Simulation summary

We ran HSE06 on Rb2PbO3 (Cmc21, no. 36) and found that its theoretical Eg is 2.77 eV.
We ran r²SCAN+rVV10 on W2Nb2CN3 (Amm2, no. 38) (on the lattice of Ta2Nb2CN3) and found that its near-Fermi-level density of states (DOS, window half-width ≈ 0.2 eV) is 0.263 states/eV per atom.
When Hf5Cd (P4/mmm, no. 123) (+2% uniaxial strain along [100]) is calculated with TM, the atomic volume is 21.6 Å3/atom.
We ran HSE06 on CsK4CuO2S (P4/mmm, no. 123) (on the lattice of RbK4CuO2S) (remark: without LO-TO splitting) and found that its highest optical phonon frequency at Γ is 667 cm-1.
We ran PBEsol on SrNa2SiS3Se (Cm) and found that its atomic volume is 22.4 Å3/atom.
We ran r²SCAN+D3(BJ)-ATM on MgSc2GeO6 (R3, no. 146) and found that its electron effective mass m* is 0.97 m₀.
When Au3TaTe4 (P-43m, no. 215) is calculated with PBEsol, the atomic volume is 29.8 Å3/atom.
When CsTlO2 (R-3m, no. 166) (-0.75% biaxial strain in the (0001) plane) is calculated with PBEsol, the frequency of the lowest Γ-point optical mode (negative values denote imaginary frequencies) is 51.76 cm-1, the mean electronic dielectric constant ε∞ is 5.625 and the polarization-averaged long-wavelength refractive index is 2.372.
We ran PBEsol on Cd2SeS (P-4m2, no. 115) (4 + 4 superlattice) and found that its atomic volume is 26.4 Å3/atom.
When CuNCO (Cmcm, no. 63) is calculated with HLE17, the electron effective mass m* is 0.75 m₀.
We ran PET-OMAD-S (machine-learned potential) on MgCd2STe2 (I-4m2, no. 119) and found that its formation energy from the elements is -0.58 eV per atom.
We ran PET-OMat-S (machine-learned potential) on NiRhAl2 (R3m, no. 160) and found that its elastic constant C44 is 58.24 GPa, its isotropic Poisson ratio (VRH) is 0.290, its polycrystalline P-wave velocity is 5.899 km/s, its polycrystalline shear wave velocity is 3.207 km/s and its Debye temperature (elastic) is 443.6 K.